First-principles data

formula; space group; case; method; remark; result
Cr7 Mo6; No. 166; Hf substituting for Mo (HfMo) (8-fold site), 1 in 24; PBEsol; -; density of states within about 0.4 eV of the Fermi level 1.114 states/eV per atom
Mg9 Si5; No. 176; Au substituting for Si (AuSi) (site 3 of 3), 1 in 10; PBEsol; -; density of states within about 0.4 eV of the Fermi level 0.234 states/eV per atom
As1 Nb1 P1 Ta1; No. 1; -; PBEsol; -; density of states within about 0.4 eV of the Fermi level 0.220 states/eV per atom
Sn1 Te8 Ti1 Zr2; No. 10; Se substituting for Te (SeTe) (next to 1 Sn, 1 Ti and 1 Zr), 1 in 16; r²SCAN+SOC; -; density of states within about 0.4 eV of the Fermi level 0.359 states/eV per atom
Fe6 Ni1 Pt5; No. 71; -; BEEF-vdW; -; "density of states within about 0.4 eV of the Fermi level 0.728 states/eV per atom; spin polarisation near the Fermi level -38.70 %; largest spin moment on one atom 2.844 μB"
Au1 Cu2 In1; No. 119; neutral In vacancy defect (VIn), 36-atom cell; r²SCAN+SOC; -; density of states within about 0.4 eV of the Fermi level 0.292 states/eV per atom
O6 U1 V2; No. 162; Nb substituting for vanadium (Nb_{V}), 16.7% Nb; MVS; doubtful; "density of states within about 0.4 eV of the Fermi level 0.460 states/eV per atom; spin polarisation near the Fermi level 99.98 %"
O4 Ta1 V1; No. 13; neutral vanadium vacancy defect (Va_{V}), 24-atom cell; PBEsol; -; "density of states within about 0.4 eV of the Fermi level 0.322 states/eV per atom; spin polarisation near the Fermi level 93.75 %; net spin moment of the cell 3 μB; largest spin moment on one atom 1.162 μB"